Calculated properties

Bi₂Cl₂Se (space group C2/m, No. 12); r2SCAN+rVV10; ΔHf: -0.77 eV atom⁻¹
Ru₂TiIn intermetallic (space group P4/mmm, No. 123); r2SCAN meta-GGA; ΔHf: -0.46 eV atom⁻¹
Mg₃ZrPd₁₂ intermetallic (space group P4/mmm, No. 123); r2SCAN meta-GGA; ΔHf: -0.57 eV atom⁻¹
Cs4Sc6CCl13 (space group I41/amd); r2SCAN+rVV10; ΔHf: -2.25 eV atom⁻¹
MnFeRuAl (space group F-43m); r2SCAN meta-GGA; ΔHf: -0.27 eV atom⁻¹
Cr₂Na₂S₆Si (space group C2/m, No. 12); r2SCAN meta-GGA; ΔHf: -1.12 eV atom⁻¹
cubic Laves phase DyMn₂; r2SCAN meta-GGA; ΔHf: -0.10 eV atom⁻¹
Ta₄Nb₂W₃ intermetallic (space group P3̄m1, No. 164); r2SCAN meta-GGA; ΔHf: -0.06 eV atom⁻¹
Ca2PdGe2 (space group C2/m); r2SCAN meta-GGA; ΔHf: -0.80 eV atom⁻¹
Ac₂NpO₈Rb (space group P2/m, No. 10); r2SCAN meta-GGA; ΔHf: -2.80 eV atom⁻¹
F₆MgO₂V₂ (space group C2, No. 5); r2SCAN+U; ΔHf: -3.06 eV atom⁻¹
indium vanadium selenide (InV₄Se₈) (space group R3̄m, No. 166); r2SCAN meta-GGA; ΔHf: -0.83 eV atom⁻¹
ScMgSn (space group P4/nmm); r2SCAN meta-GGA; ΔHf: -0.45 eV atom⁻¹
SrRh₃Cu₂ intermetallic (space group P6/mmm, No. 191); r2SCAN meta-GGA; ΔHf: -0.12 eV atom⁻¹
V12As7 (space group P-6); r2SCAN meta-GGA; ΔHf: -0.55 eV atom⁻¹
bismuth magnesium chromium oxide (BiMg₂CrO₆) (space group Cmcm, No. 63); r2SCAN+U; ΔHf: -2.20 eV atom⁻¹
Pt₃Au₅ intermetallic (space group Cmmm, No. 65); r2SCAN meta-GGA; ΔHf: 0.05 eV atom⁻¹
sodium lithium magnesium fluoride (NaLi₃Mg₄F₁₂) (space group Im3̄, No. 204); r2SCAN meta-GGA; ΔHf: -3.52 eV atom⁻¹
VNiPt₂ intermetallic (space group P4/mmm, No. 123); r2SCAN meta-GGA; ΔHf: -0.45 eV atom⁻¹
hexagonal close-packed palladium; r2SCAN meta-GGA; ΔHf: 0.03 eV atom⁻¹
Co₂GePY (space group I4mm, No. 107); r2SCAN meta-GGA; ΔHf: -0.81 eV atom⁻¹
Bi₃Br₇O (space group P3m1, No. 156); r2SCAN+rVV10; ΔHf: -0.86 eV atom⁻¹
nickel platinum germanide (Ni₉Pt₂Ge) (space group P4/mmm, No. 123); r2SCAN meta-GGA; ΔHf: -0.12 eV atom⁻¹
C₁₀H₁₀AgN₃O₅ (space group P1̄, No. 2); r2SCAN+rVV10; ΔHf: -0.22 eV atom⁻¹